First-principles data

| crystal | symmetry | functional | result |
|---|---|---|---|
| HoRu4B4 | I4_1/acd, tetragonal | r2SCAN | EFG tensor eigenvalue V_zz for Ru -5.68 ×10²¹ V/m²; EFG asymmetry (Ru) 0.87; abs(C_Q) for Ru 63.2 MHz; highest zero-field quadrupole resonance frequency of the Ru nuclei 17.1 MHz; EFG tensor eigenvalue V_zz for B 0.43 ×10²¹ V/m²; EFG asymmetry (B) 0.81 |
| Sc3CSb | Cmmm, orthorhombic | r2SCAN | modulus of elasticity in shear 62.7 GPa; Young's modulus 154 GPa; ν 0.22; ρ_calc 4.72 g/cm^3; bulk modulus (K) 92.8 GPa; universal anisotropy factor A_U 0.42 |
| Tl2CuCoO4 | Fddd, orthorhombic | r²SCAN+U+rVV10 | effective mass of electrons 1.20 m_0 |
| Cs2Rb3AuP2 | P6_3/mmc, hexagonal | r²SCAN+rVV10 | calculated smallest direct gap including spin–orbit coupling (SOC) 0.63 eV |
| Ti2CBi | Pmmn, orthorhombic | r²SCAN+rVV10 | per-atom electron population of the occupied Bi(6p) states 3.5; Bi 6p-band center vs. E_F (occupied states) -2.82 eV |
| Mg3Ru2ZnSn3 | P-62m, hexagonal | r2SCAN | product of resistivity and electron mean free path along the least favourable axis 25.3 ×10⁻¹⁶ Ω m² |
| ordered Ba0.375Sr0.625TiO3 | P4/mmm, tetragonal | r²SCAN + spin-orbit coupling | SOC-induced valence-band spin splitting 0.00 meV; linear-in-k valence-band spin-splitting parameter 0.00 eV Å; spin splitting Δ_CB 0.00 meV; conduction band spin splitting parameter α_c 0.00 eV Å |
| C14H12BF2NO2 | Cc, monoclinic | r²SCAN+rVV10 | electron effective mass m_e* at 11° to [10−1] 6.0 m_0; electron effective mass m_e* at 15° to [101] 20 m_0; electron effective mass along [010] 23 m_0 |